formula & symmetry & case & theory & remark & result \\
\hline
CrSn4 & Im-3m & - & r2SCAN & - & lowest optical phonon at the zone centre (negative if imaginary) 17.78 cm⁻¹ \\
WCuNi2 & I-4m2 & on the lattice of WPtNi2 & MACE-MPA-0 (machine-learned potential) & - & lowest optical phonon at the zone centre (negative if imaginary) 91.46 cm⁻¹ \\
ZnRhCuSi & No. 216 & - & r2SCAN & - & density 8.468 g/cm³; mean distance to the nearest neighbour 2.549 Å; lattice constant a 5.886 Å; mean distance from the Zn site to its 8 nearest neighbours 2.549 Å \\
ZrZn & P4/mmm & - & r2SCAN & doubtful & phonon-limited resistivity at 300 K 28 μΩ cm \\
CaPbTi2O6 & Pmm2 & - & N12 & doubtful & electron effective mass 0.99 electron masses \\
RbClF & No. 139 & - & HSE06 & - & formation energy -1.9 eV per atom \\
ScTaO4 & No. 30 & - & EV93 & - & electron effective mass 1.70 electron masses \\
BaGa6 & P4/mmm & - & PET-MAD-S 1.6 (machine-learned potential) & - & lowest optical phonon at the zone centre (negative if imaginary) 24.61 cm⁻¹ \\